monoclinic YSb3Se6 (#6) by MPB, on r²SCAN with the gap of HSE06 → minimum waveguide pitch (two guides, λ = 1310 nm) 754 nm